Calculated properties

[transition-state theory on optB88-vdW//r2SCAN+rVV10 (no better than guessing on published processes)] Cu2O(100) model of Cu native oxide with 5.6 bridging OH nm⁻² compared with amorphous SiO2 with 4.1 OH nm⁻², initial uptake of HfCl4 after the inhibitor trimethoxy(propyl)silane (100 Pa; a full layer wherever it stays), precursor supplied at 10 Pa (remark: r2SCAN+rVV10 missed its lab check on sticking probabilities; first steps on ideal surfaces, not a film's selectivity; one patch of a glass that a learned potential made; the slab has a lower form; this approach missed its lab check on selectivity): base-10 logarithm of the oxidized-Cu-to-SiO2 uptake rate ratio at 150 °C = 0.0, base-10 logarithm of the oxidized-Cu-to-SiO2 uptake rate ratio at 250 °C = 7.7, base-10 logarithm of the oxidized-Cu-to-SiO2 uptake rate ratio at 350 °C = 7.3